Simulation summary

DFT (PBE) run on YCoC2(010) (Amm2), 6.8 Å thick layer finished: mean nearest-neighbor separation = 1.794 Å, film thickness measured between the outermost atomic centers = 5.707 Å, closest atom–atom distance = 1.333 Å
DFT (PBE) run on B1 yttrium nitride(001), 9.8 Å thick layer finished: mean nearest-neighbor separation = 2.346 Å, film thickness measured between the outermost atomic centers = 7.220 Å, closest atom–atom distance = 2.338 Å
DFT (PBEsol) run on Ba3GaN3(0001) (P63/m), 14.2 Å thick layer finished: mean nearest-neighbor separation = 2.232 Å, film thickness measured between the outermost atomic centers = 11.38 Å, closest atom–atom distance = 1.910 Å
DFT (PBEsol) run on YScAlN3 (P3m1), (11-20) surface, 4.8 Å film finished: mean nearest-neighbor separation = 2.048 Å, film thickness measured between the outermost atomic centers = 3.458 Å, closest atom–atom distance = 1.858 Å
DFT (PBE) run on AgCuAu2Sn2 (Immm), (100) surface, 4.1 Å film finished: mean nearest-neighbor separation = 2.708 Å, film thickness measured between the outermost atomic centers = 3.359 Å, closest atom–atom distance = 2.662 Å
DFT (PBEsol) run on B3BiAsSb(11-20) (P3m1), 7.3 Å thick layer finished: mean nearest-neighbor separation = 2.145 Å, film thickness measured between the outermost atomic centers = 6.352 Å, closest atom–atom distance = 2.022 Å
DFT (PBEsol) run on YTiGe(100) (P4/nmm), 10.0 Å thick layer finished: mean nearest-neighbor separation = 2.750 Å, film thickness measured between the outermost atomic centers = 8.046 Å, closest atom–atom distance = 2.599 Å
r2SCAN+D3(BJ) run on ordered Cd0.5Zn0.5ClBr (Cm), 2D sheet, 2 layers thick finished: mean nearest-neighbor separation = 2.553 Å, height difference Δz between the highest and lowest atoms = 9.239 Å, average interlayer distance d = 6.124 Å